Simulation summary

Formula; Symmetry; Method; Result; experiment
Mn3Ge2Te6; No. 163; r²SCAN; volume 28.8 Å³/atom; -
NaLiCu2Te2; P4/nmm; HSE; "calculated least direct gap 1.86 eV; density 5.40 g/cm³; energy above competing phases 9 meV/atom"; -
SrF2; P42/mnm; HSE; "calculated least direct gap 8.38 eV; density 3.55 g/cm³; energy above competing phases 96 meV/atom"; SrF2 (fluorite, Fm-3m): density = 4.24 g/cm³
Mn3CoAs2 (manganese cobalt arsenide); No. 129; r²SCAN; "density 7.02 g/cm³; cohesive energy 3.71 eV/atom; states at Fermi level 0.43 per eV per atom"; -
NaMnRuBr6 (sodium manganese ruthenium bromide); No. 149; r2SCAN+U+rVV10; "density 4.50 g/cm³; energy above competing phases 42 meV/atom"; -
Sr5Sn2P6 (strontium tin phosphide); No. 55; DD-r2SCANH with spin-orbit coupling; excess of the least direct gap over the band gap by DD-r2SCANH 0.04 eV; -
Pa3NbSb5; P63/mcm; r2SCAN+rVV10; "density 10.39 g/cm³; energy above competing phases -5 meV/atom; cohesive energy 5.20 eV/atom; states at Fermi level 0.72 per eV per atom"; -
Tl7Mn2F11 (thallium manganese fluoride); No. 25; r2SCAN+U; volume 18.4 Å³/atom; -
LaMnOsO6 (lanthanum manganese osmium oxide); No. 149; r2SCAN+U; net moment 0.00 μB/atom; -
Rb3Pt2Sc3S10 (rubidium platinum scandium sulfide); No. 8; HSE; calculated least direct gap 2.48 eV; -
ZnPtO3 (zinc platinum oxide); No. 148; r2SCAN+rVV10; "density 9.55 g/cm³; cohesive energy 4.32 eV/atom"; -
Ra2MnCl6 (radium manganese chloride); No. 147; r2SCAN+U; energy of formation -2.46 eV/atom; -
C8H20NCl5; P-42m; r2SCAN+D4; net moment 0.00 μB/atom; -
BaLuAuSe3 (barium lutetium gold selenide); No. 63; rev-vdW-DF2; volume 25.9 Å³/atom; -
Cs3P7; R3c; r2SCAN+rVV10; net moment 0.00 μB/atom; -
elpasolite K2NaCoF6; -; r²SCAN; energy of formation -2.80 eV/atom; -